Computed values

Task: estimate the r2SCAN+rVV10 shifted to the HSE06 gap result for SrCuPuSe₃ (Cmcm, no. 63).
Answer: refractive index extrapolated to infinite wavelength 2.70, high-frequency dielectric constant 7.32, real part of the complex refractive index at 589 nm 2.69, long-wavelength Δn 0.187, Δn at 589 nm 0.535 and E_onset (direct absorption, α = 1/μm) 1.48 eV